TlAlO2 [R32]; r2SCAN meta-GGA; clamped-ion permittivity ε∞ computed with the r2SCAN functional: 4.91
MgZrN2 [I41/amd]; r2SCAN meta-GGA; clamped-ion permittivity ε∞ computed with the r2SCAN functional: 8.04
ordered Cs0.75K0.25Au [Im-3m]; r2SCAN meta-GGA; clamped-ion permittivity ε∞ computed with the r2SCAN functional: 5.71
ZnSb2O6 [P42/mnm]; r2SCAN meta-GGA; clamped-ion permittivity ε∞ computed with the r2SCAN functional: 4.19
HgAlS2 [C2/m]; r2SCAN meta-GGA; clamped-ion permittivity ε∞ computed with the r2SCAN functional: 5.89
BaH2TeO2F4 [Pmn21]; r2SCAN meta-GGA; clamped-ion permittivity ε∞ computed with the r2SCAN functional: 2.68
Ac2Th2O6Te [P4/nmm]; r2SCAN meta-GGA; clamped-ion permittivity ε∞ computed with the r2SCAN functional: 5.29
Zn2NBr [Pna21]; r2SCAN meta-GGA; clamped-ion permittivity ε∞ computed with the r2SCAN functional: 4.93